DFT results

Crystal	Case	Theory	Remark	Formation energy (charge +2) [eV]	Formation energy (charge +1) [eV]
a Si vacancy near the interface of Si4O5N2 on Si(001)	5.0 Å into the Si from interface 2, at a site bonded to 4 Si, Fermi level at the VBM of Si, against Si	HISS	one site in one model; not checked against measurements	3.21	3.16